DFT results

Zr4Cu3(110) in I4/mmm, no. 139 was studied in r2SCAN (remark: on (110), O next to Zr, H to Cu and Zr), where its kinetic barrier to dissociation of surface-bound H2O with the r2SCAN meta-GGA equals 0.11 eV and its TS energy for H2O bond scission calculated with the r2SCAN meta-GGA equals -0.989 eV. Within r2SCAN, the (113) surface of W2MoMn3B4 in Amm2 is found to have a surface energy of 2.99 J m⁻². Within r2SCAN, Ba2InTaO6 in Fm-3m is found to have a calculated energy gap of 4.79 eV. Cu2MgSiS4 in Pmn21, no. 31 was studied in an optimally tuned hybrid with spin-orbit coupling, where its calculated energy gap equals 3.44 eV. When Cu2MgSiS4 (Pmn21) is measured, the band gap is 3.2 eV (orthorhombic). BaB4S7(010) in Pmn21, no. 31 was studied in r2SCAN, where its surface energy equals 0.40 J m⁻². Within HSE06, cubic CaTa2O6 is found to have a formation energy of -3.04 eV per atom. NbWB(001) in Cmcm, no. 63 was studied in r2SCAN, where its work function Φ equals 3.84 eV. Within r2SCAN, Y4Ga2N in I4/mmm, no. 139 is found to have a bulk modulus B0 of 77 GPa. LiSmW2O8 in I-4, no. 82 was studied in HSE06 (remark: 4f levels left out), where its calculated lowest direct bandgap equals 5.56 eV. The (100) surface of Nb6IrGa in Pm-3 was studied in r2SCAN, where its surface energy equals 2.40 J m⁻². Within r2SCAN+rVV10, against HSE06's band edges, silver at an interstitial site (Ag_i) in Ba2Cu2S3 in C2/m, no. 12 is found to have a donor level below the CBM of 0.31 eV, an acceptor level position above Ev of 1.20 eV and a trap depth of the deepest defect level, relative to the nearest band edge of 0.31 eV. Ag3SnTe3(2-1-13) in R-3, no. 148 was studied in r2SCAN+rVV10, where its work function Φ equals 5.12 eV.